DFT-LDA predicts that samarium monotelluride (SmTe) (P6<sub>3</sub>/mmc, hexagonal) (started as wurtzite) has a highest spin magnetic moment among all atomic sites of 5.598 Bohr magnetons and a total energy with respect to the NaCl-type structure of 274.3 meV atom⁻¹.
GGA-PBEsol gives Co<sub>3</sub>Ni<sub>2</sub>Si<sub>10</sub> (C2/m, monoclinic) (-3% biaxial strain in the (001) plane) a D(E) averaged from about 0.4 eV below to about 0.4 eV above E<sub>F</sub> of 0.194 states/eV per atom, an E<sub>strained</sub> − E<sub>unstrained</sub> of 23.32 meV atom⁻¹ and an average in-plane normal stress (+ tensile, − compressive) of -10.21 GPa.
GGA-PBE gives In4GaPSb4 (Cm) (-2% biaxial strain in the (010) plane) a largest Sb–ligand distance in the first coordination shell of 2.846 Å and a strain perpendicular to the (010) plane of 1.435 %.
PET-OMat-S (machine-learned potential) predicts that Ni<sub>4</sub>GeSi<sub>3</sub> (R3, rhombohedral) (remark: without LO-TO splitting) has a highest Γ-point phonon frequency of 358 cm⁻¹.
PET-OMat-S (machine-learned potential) gives PdNi<sub>3</sub>Ge<sub>4</sub> (Pm, monoclinic) a mean atomic volume of 14.4 Å^3/atom.
optB88-vdW gives Ge2BiSb3Se8 (C222) a mean atomic volume of 27.8 Å^3/atom.
r2SCAN+rVV10+SOC gives SrNbSbS<sub>6</sub> (P312, trigonal) (remark: doubtful: so small a gap may close between the k-points) a calculated band gap of 0.10 eV.
Experiment gives InGaO3 (β-Ga2O3 type, C2/m) at ambient pressure a band gap of 3.3 eV (approximate). PBE0@PBE gives InGaO<sub>3</sub> (I4/mcm, tetragonal) (at 9 GPa) (remark: doubtful: the pseudopotential, basis or grid may have caused an error) a calculated direct gap E<sub>g</sub>,dir of 2.511 eV.